Calculated properties

At the HSE06-D3(BJ)//r2SCAN+rVV10 level, the reaction O-HfBr3* + H2S → O-HfBr2(SH)* + HBr (co-reactant's ligand exchange; following O-H* + HfBr4 → O-HfBr3* + HBr; the grafted Hf is bonded to one O and one OH of the surface) on α-cristobalite SiO2(101) with 4.9 single silanols per nm² (1.63 nm² cell) (remark: r2SCAN+rVV10 missed its lab check on barriers) shows a forward reaction barrier from the adsorbed state of 0.99 eV, a saddle-point energy relative to the separated reactants of 0.47 eV, a reverse activation energy from the adsorbed products of 0.19 eV and an overall reaction barrier, maximum energy rise from any state to a subsequent state, including product desorption of 1.19 eV.
At the rev-vdW-DF2//r2SCAN+rVV10 level, the reaction H(g) + Cl* → HCl(g) (abstraction by a radical) at a surface Si atom on strained Si(001)-2x1:Cl (−3.0% in-plane, negative for compression) (2.22 nm² slab cell) (remark: r2SCAN+rVV10 missed its lab check on barriers) shows a forward reaction barrier from the adsorbed state of 0.13 eV, a saddle-point energy relative to the separated reactants of 0.07 eV, a reverse activation energy from the adsorbed products of 0.81 eV and an overall reaction barrier, maximum energy rise from any state to a subsequent state, including product desorption of 0.22 eV.